Computed values

## Ru(dmbd)(CO)3 adsorbed on Ru(0001) precovered with 1.3 dmbd per nm², 1.59 nm² cell, dmbd: 2,3-dimethylbutadiene
RPBE//rev-vdW-DF2 results
remark: the same calculation in rev-vdW-DF2 missed its lab check on clean surfaces; a ligand is bound by another atom than usual
adsorbate binding energy (negative = attractive): -0.55 eV

## monoclinic ZrO2(010) between TiN(001) electrodes with 5.5 more O per nm², added Cl atom (bonded to 1 Ti at 2.39 Å and 2 Zr at 2.47 to 2.70 Å; 2.1 Å into the monoclinic ZrO2(010) from the electrode's outer plane) at Cl on O's site (2.1 Å into the monoclinic ZrO2(010) from the electrode's outer plane) in a stack
r2SCAN ΔSCF results
remark: atoms' shifts narrowly missed their lab check; one small model of the interface; the oxide's binding energies are probably too high
Cl 2p3/2 CEBE (zero at EF, scale calibrated to one measured line): 199.27 eV